An O atom (bonded to 1 In, 1 Ga and 1 Zn; to 2 In, 1 Ga and 1 Zn without the defect; 3.74 Å from the defect) at interstitial H (charge -1; as H on metal; nearest metals In at 1.9 Å, In at 2.1 Å, Ga at 3.1 Å, Ga at 3.1 Å and Zn at 3.4 Å) in a-InGaZnO₄ at a low density of 5.24 g/cm³ was studied in LAK on r2SCAN geometries (remark: such values missed their lab check; a learned potential made the glass; usually not the lowest form at this charge), where its ¹⁷O quadrupolar coupling constant C_Q equals -2.58 MHz.